DFT results

According to DFT-HSE06, lead at the germanium position (PbGe) in hexagonal GeI2 in P63mc (1 out of 8) (remark: doubtful: it includes the strain energy of another functional's geometry) has a substitutional energy of -1.1 eV.

According to PET-OMAD-S (machine-learned potential), arsenic at the silicon position (AsSi) (site 4 of 7) in orthorhombic Si7Sn in Pmm2 (1 out of 28) has a substitutional energy of 0.4 eV.

At the DFT-PBEsol level, ruthenium at the rhodium position (RuRh) in tetragonal In2Rh in P4/mmm (1 out of 8) shows a substitutional energy of 0.7 eV.

According to r²SCAN+rVV10, tungsten at the tin position (WSn) in NaCl-type SeSn (1 out of 16) has a substitutional energy of 3.1 eV.

At the MS-B86bl level, Tl substituting for Al in SrNiAl2 in Cmcm (1 in 16) (remark: doubtful: it includes the strain energy of another functional's geometry) shows a substitutional energy of 0.5 eV.

According to r²SCAN+rVV10, Bi substituting for Te (site 2 of 2) in RbTe in P-62m (1 in 18) has a substitutional energy of 1.6 eV.

At the r²SCAN+rVV10 level, germanium at the oxygen position (GeO) (4-fold site) in orthorhombic Ca2Ga2O5 in Ima2 (1 out of 20) shows a substitutional energy of 9.0 eV.

At the PET-OMAD-S (machine-learned potential) level, Ge substituting for P in ZnSiPAs in I212121 (1 in 8) shows a substitutional energy of 1.3 eV.

According to DFT-HSE06, gold at the copper position (AuCu) (6-fold site) in rhombohedral Cu3Ni3S8 in R-3m (1 out of 6) has a substitutional energy of 0.8 eV.

According to AM05, yttrium at the chromium position (YCr) in C40 CrSi2 in P6222 (1 out of 9) (remark: doubtful: it includes the strain energy of another functional's geometry) has a substitutional energy of 3.5 eV.

At the DFT-r2SCAN level, zirconium at the hafnium position (ZrHf) (site 3 of 3) in tetragonal C6Hf5Ti in P4/mmm (1 out of 20) shows a substitutional energy of 0.2 eV.

At the N12 level, lead at the indium position (PbIn) in hexagonal AlGaInN3 in P63mc (1 out of 8) (remark: doubtful: it includes the strain energy of another functional's geometry) shows a substitutional energy of 2.4 eV.

According to MACE-MPA-0 (machine-learned potential), nitrogen at the phosphorus position (NP) (site 3 of 4) in rhombohedral AlB3P4 in R3m (1 out of 16) has a substitutional energy of -2.4 eV.

At the DFT-PBEsol level, scandium at the hafnium position (ScHf) in rhombohedral C5Hf2MoTi2 in R-3m (1 out of 8) (remark: doubtful: the cell isn't fully relaxed) shows a substitutional energy of 0.5 eV.

According to DFT-r2SCAN, rhodium at the copper position (RhCu) in beta-CCuNS in P63mc (1 out of 8) has a substitutional energy of 1.9 eV.

At the DFT-r2SCAN level, phosphorus at the arsenic position (PAs) (5-fold site) in tetragonal As4Ca2Ni3 in P4mm (1 out of 16) shows a substitutional energy of -0.4 eV.

According to DFT-r2SCAN, platinum at the indium position (PtIn) in D022 InPd3 (1 out of 8) has a substitutional energy of 1.9 eV.

At the DFT-PBEsol level, cadmium at the indium position (CdIn) in tetragonal InPd2Zn in P4/mmm (1 out of 8) shows a substitutional energy of 0.0 eV.

According to rSCAN, zirconium at the lanthanum position (ZrLa) in tetragonal FeLaRuSi2 in I-4m2 (1 out of 5) (remark: doubtful: it includes the strain energy of another functional's geometry) has a substitutional energy of 0.8 eV.

According to DFT-r2SCAN, phosphorus at the sulfur position (PS) in orthorhombic CdMgSTe in I212121 (1 out of 8) has a substitutional energy of 2.8 eV.

At the PET-OMAD-S (machine-learned potential) level, arsenic at the titanium position (AsTi) in cubic SnTi3 in Pm-3m (1 out of 24) shows a substitutional energy of -1.0 eV.

According to MACE-MPA-0 (machine-learned potential), antimony at the germanium position (SbGe) in monoclinic GeLi2S4Sn in Cm (1 out of 4) has a substitutional energy of 1.3 eV.

According to DFT (LDA), lead at the indium position (PbIn) in tetragonal Ag2AuIn in P4/mmm (1 out of 8) (remark: doubtful: it includes the strain energy of another functional's geometry) has a substitutional energy of 0.8 eV.

According to DFT-HSE06, silicon at the indium position (SiIn) (site 7 of 7) in orthorhombic As3In7NP3 in Imm2 (1 out of 14) (remark: doubtful: it includes the strain energy of another functional's geometry) has a substitutional energy of 1.0 eV.